{"compound": "Mg-Hf co-doped h-BN-like AlN (16.7% Mg, 16.7% Hf of cation sites), constrained to be planar", "system": "clamped to the wurtzite phase's (0001) plane at -1% biaxial strain, one quasi-random Al32Mg8Hf8N48 cell", "method": "HSE06 on r²SCAN+rVV10 geometries", "remark": "not checked against measurements", "valence-band maximum (VBM) position vs. that of the WZ film, with energies lined up at the anions [eV]": 0.90, "lowest unoccupied eigenvalue with the wurtzite film's set to zero (anion alignment) [eV]": -0.61}
{"compound": "Ca-Hf co-doped h-BN-like GaN (16.7% Ca, 16.7% Hf of cation sites), constrained to be planar", "system": "clamped to the wurtzite phase's (0001) plane at -2% biaxial strain, one quasi-random Ga32Ca8Hf8N48 cell", "method": "HSE06 on r²SCAN+rVV10 geometries", "remark": "not checked against measurements", "valence-band maximum (VBM) position vs. that of the WZ film, with energies lined up at the anions [eV]": -0.14, "lowest unoccupied eigenvalue with the wurtzite film's set to zero (anion alignment) [eV]": -0.07}
{"compound": "layered hexagonal (held flat) AlN with Zn on 8.33% of the cation sites and Zr on 8.33% of the cation sites", "system": "clamped to the wurtzite phase's (0001) plane at +1% biaxial strain, one quasi-random Al40Zn4Zr4N48 cell", "method": "HSE06 on r²SCAN+rVV10 geometries", "remark": "not checked against measurements", "valence-band maximum (VBM) position vs. that of the WZ film, with energies lined up at the anions [eV]": 0.87, "lowest unoccupied eigenvalue with the wurtzite film's set to zero (anion alignment) [eV]": 0.29}
{"compound": "layered hexagonal (held flat) AlN with Ca on 16.7% of the cation sites and Hf on 16.7% of the cation sites", "system": "clamped to the wurtzite phase's (0001) plane at +3% biaxial strain, one quasi-random Al32Ca8Hf8N48 cell", "method": "HSE06 on r²SCAN+rVV10 geometries", "remark": "not checked against measurements", "valence-band maximum (VBM) position vs. that of the WZ film, with energies lined up at the anions [eV]": 0.41, "lowest unoccupied eigenvalue with the wurtzite film's set to zero (anion alignment) [eV]": -0.52}